Computed values

r²SCAN run on Au2InGe (R-3m) finished: ⟨q_Bader⟩(Au) = -0.65 e, ⟨q_Bader⟩(In) = 0.80 e, ⟨q_Bader⟩(Ge) = 0.50 e
r²SCAN+rVV10 run on C11H20AuClN2 (C2/c) finished: ⟨q_Bader⟩(N) = -1.29 e, ⟨q_Bader⟩(H) = 0.04 e, ⟨q_Bader⟩(Au) = 0.21 e, ⟨q_Bader⟩(C) = 0.20 e, ⟨q_Bader⟩(Cl) = -0.58 e
r²SCAN+rVV10 run on Cs2CdHfTe4 (Fddd) finished: ⟨q_Bader⟩(Cs) = 0.80 e, ⟨q_Bader⟩(Cd) = 0.49 e, ⟨q_Bader⟩(Hf) = 1.71 e, ⟨q_Bader⟩(Te) = -0.95 e
r²SCAN+rVV10 run on Rb2AuTaTe4 (Fddd) finished: ⟨q_Bader⟩(Rb) = 0.82 e, ⟨q_Bader⟩(Au) = -0.43 e, ⟨q_Bader⟩(Ta) = 1.43 e, ⟨q_Bader⟩(Te) = -0.66 e
r²SCAN run on chromium monosilicide (P4/nmm) finished: ⟨q_Bader⟩(Cr) = 0.31 e, ⟨q_Bader⟩(Si) = -0.31 e
r²SCAN+rVV10 run on Nb3SIBr3Cl3 (P3m1) finished: ⟨q_Bader⟩(Nb) = 1.58 e, ⟨q_Bader⟩(S) = -0.86 e, ⟨q_Bader⟩(I) = -0.45 e, ⟨q_Bader⟩(Br) = -0.57 e, ⟨q_Bader⟩(Cl) = -0.58 e
r²SCAN run on PdPtZn6 (P4/mmm) finished: ⟨q_Bader⟩(Pd) = -0.62 e, ⟨q_Bader⟩(Pt) = -1.07 e, ⟨q_Bader⟩(Zn) = 0.28 e
r²SCAN run on CaCu6Ga12 (R-3m) finished: ⟨q_Bader⟩(Ca) = 1.42 e, ⟨q_Bader⟩(Cu) = -0.27 e, ⟨q_Bader⟩(Ga) = 0.02 e